DFT results

r2SCAN meta-GGA run on black dioptase (copper metasilicate) (space group R3̄, No. 148), (101̄1) surface plane, Cu termination above 2 O finished: energy of the lowest unoccupied surface state below the CBM = 0.62 eV, directionally averaged tensile surface stress = 0.2 N/m
HSE06 hybrid DFT run on GdSO₅H(101̄) surface (space group P2₁/c, No. 14), O (out of O₄H₂) termination above O (out of GdO), S, O, Gd (out of GdO), O, O₃H₂ (out of O₄H₂) and O, from the bulk band edges finished: electron affinity (EA) = 1.45 eV
HSE06 hybrid DFT run on Te₃SeO₈ (space group P1̄, No. 2), Vac_Se center (remark: From another starting structure this defect rearranged the whole cell, so a lower form exists, its energies are upper limits, and its levels may be wrong) finished: trap level Et − Ev (+2/+1) = 0.21 eV, trap depth Ec − Et (+2/+1) = 3.75 eV, trap level Et − Ev (+1/0) = 0.69 eV, trap depth Ec − Et (+1/0) = 3.28 eV, trap level Et − Ev (0/−2) = 1.66 eV, trap depth Ec − Et (0/−2) = 2.30 eV
r2SCAN meta-GGA run on PbZr₃O(010) surface (space group Cmcm, No. 63), 2 Zr termination above Zr finished: E_vac − EF = 3.90 eV
r2SCAN+rVV10 run on As₂Se₂S(0001) surface (space group R3̄m, No. 166), Se termination above As finished: surface energy per unit area = 0.17 J/m2
r2SCAN meta-GGA run on RuV₂(001) surface (space group I4/mmm, No. 139), half a layer of Ru termination above V finished: E_vac − EF = 3.32 eV
r2SCAN meta-GGA run on hexagonal tungsten carbide (space group P6̄m2, No. 187), dilute P dopant (remark: it replaces C; with a chemical potential of -0.35 eV for the replaced atom) finished: solution energy relative to the elemental solute = 0.64 eV
r2SCAN+rVV10 run on CaAgBi (space group P63mc), (10-12) surface, ending in half a plane of Ag over Bi and 2 Ca and, on the other side, ending in half a plane of Ag over Bi finished: γ_avg = 0.81 J/m2, mean direction-averaged surface stress (tensile positive) = 0.3 N/m